When C7H15NO3 in No. 4 is calculated with r2SCAN+rVV10, the hole mass parallel to the c-axis is 36 m0.

When FrLa2F7 in No. 65 is calculated with r²SCAN, the E_f is -4.1 eV/atom.

We ran r²SCAN on ScPtGe in P-62m and found that its bare intraband plasma frequency ħω_p is 3.00 eV, its lowest principal unscreened plasma frequency is 1.93 eV, its lowest plasmon energy ħω_pl is 16.17 eV, its total solar absorptance of an opaque surface is 49 %, its luminous transmittance of a 10 nm thick film is 23 % and its width of the hyperbolic region is 0.09 eV.

We ran r²SCAN on FrIn5S8 in C2/m and found that its E_f is -0.9 eV/atom.

We ran r2SCAN+U on KNiInF6 in P-31c and found that its formation energy relative to the convex hull is 28 meV/atom and its D_calc is 3.71 g/cm3.

We ran r²SCAN on Sc2GeAs in R-3m and found that its avg. Im ε_inter for λ from 800 to 2500 nm is 20.

When MgV6Ge6 in P6/mmm is calculated with r²SCAN, the V 3d electron count per atom (filled states) is 4.0, the barycentre of the filled part of the V 3d band referenced to the Fermi energy is -1.74 eV, the Ge 4s electron count per atom (filled states) is 1.5, the barycentre of the filled part of the Ge 4s band referenced to the Fermi energy is -8.91 eV, the Ge 4p electron count per atom (filled states) is 3.0 and the barycentre of the filled part of the Ge 4p band referenced to the Fermi energy is -3.18 eV.

When CaAuIn in P63/mmc is calculated with r²SCAN, the intensity reflection coefficient at 450 nm is 55 %, the intensity reflection coefficient at 550 nm is 59 %, the intensity reflection coefficient at 633 nm is 58 % and the intensity reflection coefficient at 650 nm is 63 %.

When thortveitite-type manganese pyroarsenate is calculated with r2SCAN+U, the mean atomic spin moment of manganese including its induced spin density is 5 μB.

When Cr4Mn in No. 12 is calculated with r²SCAN, the magnetic moment per atom is 0.0 Bohr magnetons per atom.

We ran r²SCAN on BaMgAu in No. 129 and found that its elastic tensor component C11 is 49.9 GPa, its elastic tensor component C12 is 20.8 GPa, its elastic tensor component C13 is 17.7 GPa, its elastic tensor component C33 is 13.2 GPa, its elastic tensor component C44 is 13.7 GPa and its elastic tensor component C66 is 11.3 GPa.

When the 193Ir Mössbauer spectrum of CoNi8Ir2 in C2/m is calculated with r²SCAN, the chemical isomer shift of Ir relative to iridium metal is 0.77 mm/s.